Task: estimate the HSE06 + spin-orbit coupling result for holes in Si2Se in Cmcm, No. 63.
Answer: S (600 K, doping 1e+18 cm⁻³) 396 uV/K, S (600 K, doping 1e+19 cm⁻³) 301 uV/K and S (600 K, doping 1e+20 cm⁻³) 128 uV/K

Task: estimate the r2SCAN result for monoclinic As2Se3 in P21/c.
Answer: fixed-lattice dE_VBM/dT at room temperature 0.27 meV/K, zero-point renormalization of the valence band maximum at fixed lattice parameters 31 meV and VBM renormalization at room temperature without thermal expansion 93 meV

Task: estimate the HSE06 + spin-orbit coupling result for electrons in BaSrBiSbO6 in R3.
Answer: max. power factor/τ (T = 300 K) 10 ×10¹⁰ W/(m K² s), max. power factor/τ (T = 600 K) 31 ×10¹⁰ W/(m K² s) and max. power factor/τ (T = 900 K) 52 ×10¹⁰ W/(m K² s)

Task: estimate the r2SCAN+U and HSE06 result for Mg14ZnFeO16 in Pmmm, No. 47.
Answer: static ε_r 10.7